Al₄GeO₈ (space group C2/m), (001) surface plane, 15.2 Å film by PBE+D3 (remark: doubtful: it includes the strain energy of another functional's geometry) => surface energy σ 2.03 J m⁻²